Computed values

## SnGeSi2O8 (C2, #5), neutral O vacancy (site 3 of 4), 24-atom supercell, referenced to the pure elements
r2SCAN results
formation enthalpy: 4.21 eV

## BeMgO2 (11-20) (P3m1, #156), d_slab = 9.1 Å
HSE06@PBE results
ionization energy: 6.73 eV

## ZnAl2O4 spinel (Fd-3m)
PBEsol results
average high-frequency dielectric constant: 3.456
long-wavelength index of refraction (isotropic average): 1.859
birefringence (ne − no): 0.000
observed: refractive index = 1.782 (spinel, at 589 nm)

## In3As2Sb (P1, #1)
PBEsol results
cell length a: 4.402 angstrom
unit-cell edge length b: 7.656 angstrom
lattice parameter c: 11.65 angstrom

## InGaP2 (100) (Pmn21, #31), d_slab = 4.0 Å
PBEsol+D3(BJ) results
electron affinity χ: 3.76 eV

## Al2PSb (P3m1, #156)
PBE results
bulk modulus B: 61 GPa

## In2GaP3 (P3m1, #156)
PBEsol results
calculated largest gap near EF: 0.533 eV
calculated HOMO-LUMO energy gap ΔEHL: 0.533 eV

## insoluble anhydrite (CaSO4), (100) slab, d_slab = 7.0 Å
LDA results
electron affinity χ: 2.05 eV

## CoNiSi4 (C2/m, #12), neutral Si vacancy (next to 1 Co and 3 Ni), 36-atom supercell, referenced to the pure elements
PET-OMat-S (machine-learned potential) results
formation enthalpy: 1.68 eV

## Si3GeSn2 (Imm2, #44)
RPBE results
remark: doubtful: it includes the strain energy of another functional's geometry
heat of formation: 0.15 eV per atom

## HfZr3N4 (C2/m, #12), neutral Hf vacancy, 32-atom host supercell
LDA results
density of states within about 0.4 eV of the Fermi energy: 0.263 states/eV per atom

## zinc-blende CdSe (F-43m), (110) surface, 12.9 Å film
PBE0@PBE results
ionization energy: 6.61 eV
observed: CdSe (wurtzite, P63mc): ionisation energy = 6.62 eV ((110) face, photothreshold)

## SnCSi6 (R3m), neutral Sn vacancy, 32-atom cell
PBE results
average outward displacement of the defect's nearest neighbors: -0.228 angstrom
largest host-atom relaxation distance: 0.446 angstrom

## LiBO2 (P21/c), Cl substituting for O (4-fold site), 1 in 16
PBEsol results
total spin moment ms of the cell: 1 μ_B
maximum site-projected spin moment: 0.242 μ_B

## TaSi3C4 (P3m1, #156), neutral Si vacancy (site 2 of 3), 32-atom host supercell
GFN1-xTB (tight binding) results
density of states within about 0.4 eV of the Fermi energy: 0.402 states/eV per atom

## HfSTe (P3m1), sheet, 1 layer
rev-vdW-DF2 results
density of states within about 0.2 eV of the Fermi energy: 0.156 states/eV per atom

## MgO, film, in (110) orientation,, roughly 8 Å in thickness, outermost Mg sites occupied by Cd
LDA results
calculated energy band gap: 0.89 eV

## YIn3N4 (R-3m)
PW91 results
average volume per atom: 13.7 Å³/atom

## Cd2Sn2AsP3 (C2, #5)
LDA results
remark: doubtful: it includes the strain energy of another functional's geometry
E_mix (ref. CdSnP2 and CdSnAs2, both I-42d): 2.165 meV per atom

## wurtzite AlN (10-10) (P63mc, #186), d_slab = 13.5 Å
PBEsol results
electron affinity χ: 3.01 eV
observed: AlN (wurtzite, P63mc): electron affinity = 1.9 eV (298 K)

## IrCoGeSi (P21)
LDA results
remark: doubtful: it includes the strain energy of another functional's geometry
heat of formation: -0.42 eV per atom

## In2PSb (R3m), (11-20) surface, 8.9 Å film
PET-OMAD-S (machine-learned potential) results
specific surface energy: 0.44 J m-2

## InAl4P5 (11-20) (R3m, #160), d_slab = 7.8 Å
PBEsol results
electron affinity χ: 4.37 eV

## Si3N4, film, in (0001) orientation,, ~7 Å thick
r²SCAN+rVV10 results
ionization energy: 6.01 eV